DFT results

With PBEsol, we obtain for a thin (001)-oriented layer of Ag₈Y₃ (approximately 11 Å thick, {210} in cubic notation, with gold replacing the outermost silver) a vacuum work function of 4.16 eV. With PBEsol, we obtain for a (010)-oriented CoPuC₂ surface [Amm2] (d_slab = 9.0 Å) (remark: doubtful) a vacuum work function of 3.97 eV. With r²SCAN, we obtain for a thin (100)-oriented layer of NiCaPN (ca. 7 Å thick, in the ordered crystal's own setting, outermost Ca sites occupied by Pb) a vacuum work function of 3.45 eV. With r2SCAN+SOC, we obtain for a (10-10)-oriented Al₃PdRh₂Zr₃ surface [P-62m] (d_slab = 12.3 Å) a vacuum work function of 3.88 eV. With HISS, we obtain for a (11-20) film of SrRh2Zn (about 11 Å thick (on the ordered crystal's own axes), with Ru for the outermost Rh) a vacuum work function of 3.63 eV. Calculations on a thin (10-10)-oriented layer of Y₃MgN (approximately 8 Å thick, {211} in cubic notation, with lanthanum replacing the outermost yttrium) with HSE06 (remark: doubtful: this k-mesh is coarse for a metal) yield a vacuum work function of 2.51 eV. Calculations on a (110)-oriented Zn₂Pd₈Sb surface [C2/m] (d_slab = 11.6 Å) with PBEsol yield a vacuum work function of 4.69 eV. Calculations on a (110)-oriented MgCa₅ surface [P4/mmm] (d_slab = 5.6 Å) with LDA yield a vacuum work function of 2.65 eV. Calculations on a (0001)-oriented Rh₂Sc₃ surface [P-3m1] (d_slab = 16.6 Å) with r2SCAN+rVV10 yield a vacuum work function of 2.95 eV. Calculations on the (100) surface of BaAuAl2Ge [I4mm] (8.9 Å film) with PBEsol yield a vacuum work function of 3.56 eV. Calculations on a (11-20)-oriented VWZr₂C₄ surface [R3m] (d_slab = 6.3 Å) with HSE12s yield a vacuum work function of 3.58 eV. Calculations on a (110)-oriented W₅Ta surface [C2/m] (d_slab = 9.0 Å) with r²SCAN yield a vacuum work function of 4.09 eV.